Calculated properties

Calculations on a film of CdZnTe₂(100) [zincblende (110)] on RbBr(100) with r2SCAN+rVV10 yield a work of separation of 0.18 J/m², a shortest distance across of 2.77 Å and an interface dipole of 0.87 eV.